## amorphous InGaZnO4 (cooled at 3 K/ps), O atom (neighbours Zn at 1.85 Å (which has 4 O), Ga at 1.91 Å (5 O), In at 2.21 Å (6 O); 2.18 Å from the defect) at an O vacancy holding one H (charge +1; as H on metal; the missing O was bonded to 1 In, 1 Ga and 2 Zn; nearest metals Ga at 1.9 Å, Zn at 2.1 Å, Zn at 2.5 Å, In at 2.6 Å and Ga at 3.5 Å)
HSE06 on r2SCAN geometries results
remark: such values missed their lab check; a learned potential made the glass
¹⁷O quadrupolar coupling constant C_Q: -2.55 MHz
electric-field-gradient (EFG) asymmetry η: 0.48